First-principles data

According to DFT-r2SCAN, AgBa₂O₆Te (I4/m) has a shear modulus of 39 GPa and a Young's modulus of 105 GPa.
At the r²SCAN+rVV10 level, ordered ZnSe₀.₂₅S₀.₇₅ (Pmm2) shows a shear modulus of 34 GPa and a Young's modulus of 89 GPa.
At the DFT-r2SCAN level, Zr3Ga2N (P4132) shows a shear modulus of 83 GPa and a Young's modulus of 209 GPa.
According to DFT-r2SCAN, Cs₄P₂Se₉ (C2/c) has a shear modulus of 6 GPa and a Young's modulus of 15 GPa.
According to r²SCAN+U, HfV2O6 (P42/mnm) has a shear modulus of 116 GPa and a Young's modulus of 301 GPa.
According to DFT-r2SCAN, C₂VW₂ (R-3m) has a shear modulus of 153 GPa and a Young's modulus of 397 GPa.
According to r²SCAN+rVV10, CaAl2O4 (P21/m) has a shear modulus of 102 GPa and a Young's modulus of 256 GPa.
At the DFT-r2SCAN level, Mg2MnFe3 (P63/mmc) shows a shear modulus of 54 GPa and a Young's modulus of 133 GPa.
According to r²SCAN+rVV10, La₃SrTe₄ (Cmmm) has a shear modulus of 27 GPa and a Young's modulus of 70 GPa.
According to DFT-r2SCAN, B₂NiW₂ (Immm) has a shear modulus of 210 GPa and a Young's modulus of 525 GPa.
At the r²SCAN+rVV10 level, Cu13Si2 (P-1) shows a shear modulus of 55 GPa and a Young's modulus of 148 GPa.
At the r²SCAN+rVV10 level, ZrTiS6 (Pm) shows a shear modulus of 26 GPa and a Young's modulus of 66 GPa.
According to r²SCAN+rVV10, Sb₂TeY₃ (Immm) has a shear modulus of 41 GPa and a Young's modulus of 102 GPa.
According to r²SCAN+rVV10, In₂Mg₂S₄Se (P-3m1) has a shear modulus of 20 GPa and a Young's modulus of 53 GPa.
According to DFT-r2SCAN, AgCaO₄V (Pnma) has a shear modulus of 35 GPa and a Young's modulus of 93 GPa.
At the r²SCAN+rVV10 level, MgCd3S4 (I-42m) shows a shear modulus of 17 GPa and a Young's modulus of 47 GPa.